Simulation summary

1. amorphous Al2O3 with 7.2 OH per nm², MoO2Cl2 adsorbed on a full inhibitor layer of (dimethylamino)trimethylsilane (bound by SiMe3(NMe2) + H* → SiC3H9* + C2H7N; 2.7 per nm²), less one molecule per cell,, 1.11 nm² cell, gas at 10 Pa: transition-state theory on ωB97M-V//r2SCAN+rVV10 (remark: not checked against measurements; one patch of a glass that a learned potential made; the slab has a lower form; with estimated vibrations) log10(equilibrium coverage) of the molecularly adsorbed species at 400 °C, as a fraction of sites and with reactions neglected -2.5
2. a-SiO2 (4.1 OH/nm²), methoxo(methyl)bis(methylcyclopentadienyl)hafnium adsorbed on a full inhibitor layer of (dimethylamino)trimethylsilane (bound by SiMe3(NMe2) + H* → SiC3H9* + C2H7N; 2.8 per nm²), less one molecule per cell,, 1.45 nm² periodic slab, gas held at 10 Pa: transition-state theory on rev-vdW-DF2//r2SCAN+rVV10 (remark: not checked against measurements; one patch of a glass that a learned potential made; the slab has a lower form; with estimated vibrations) log10(equilibrium coverage) of the molecularly adsorbed species at 250 °C, as a fraction of sites and with reactions neglected -7.5